Computed values

At the rev-vdW-DF2//r²SCAN+rVV10 level, the reaction RuO4 → RuO3* + O* at a full inhibitor layer of isopropanol (bound by iPrOH → C3H7O* + ½ H2; 3.4 per nm²), less one molecule per cell, on clean Cu(111) surface (1.48 nm² of surface per supercell) (remark: not checked against measurements) shows a ΔE, separated reactants → adsorbed products of -2.37 eV.
At the transition-state theory on ωB97M-V//r²SCAN+rVV10 level, H2 adsorbed on hydroxylated monoclinic ZrO2(-111), with 4.5 bridging OH per nm², carrying the product of O-H* + RuCpEt(CO)2 → O-RuEt(CO)2* + CpH (1.33 nm² of surface per supercell) (remark: not checked against measurements; the reference surface relaxed to a lower form) shows an Arrhenius parameter Ea of molecular desorption at 250 °C of 0.00 eV, a log10 k_des (k_des in s⁻¹) for desorption of the intact molecule at 150 °C of 12.5, a log10 k_des (k_des in s⁻¹) for desorption of the intact molecule at 250 °C of 12.5, a log10 k_des (k_des in s⁻¹) for desorption of the intact molecule at 350 °C of 12.5 and a log10 k_des (k_des in s⁻¹) for desorption of the intact molecule at 450 °C of 12.5.
According to transition-state theory on optB88-vdW//r²SCAN+rVV10, the reaction C5H9O2* → C5H9O* + O* at a full inhibitor layer of pivalic acid (bound by tBuCOOH → C5H9O2* + ½ H2; 3.9 per nm²) on bare TiN(100) (1.78 nm² cell) (remark: r2SCAN+rVV10 missed its lab check on layers' densities and losses; with estimated vibrations) has an Arrhenius Ea,fwd at 250 °C of 1.87 eV, a log10 of the forward rate coefficient in s⁻¹ at 250 °C of -4.7 and a log10 of the gross forward rate per site in s⁻¹ at 250 °C, not corrected for the reverse reaction of -4.7.
At the ωB97M-V//r²SCAN+rVV10 level, the reaction RuCp2 → Ru(C5H5)* + C5H5* (RuCp2 = bis(cyclopentadienyl)ruthenium) on Al2O3 (amorphous, bare surface) (1.11 nm² of surface per supercell) (remark: r2SCAN+rVV10 missed its lab check on barriers; a lower path may exist; one patch of a glass that a learned potential made) shows a TS energy relative to separated reactants of 1.57 eV.